Calculated properties

[r2SCAN+rVV10] 5-coordinate surface site on α-AlF₃(011̄2), ligand transfer F* + In(CH3)3 → CH3* + InF(CH3)2, which hands CH3 to a top Al atom (originally bonded to 5 F), 1.92 nm² surface cell: Bader charge of the reacting Al atom at the transition state = 2.61 e, Bader charge of the reacting F atom at the transition state = -0.87 e, Bader charge of the reacting In atom at the transition state = 1.47 e, Bader charge of the reacting C atom at the transition state = -0.69 e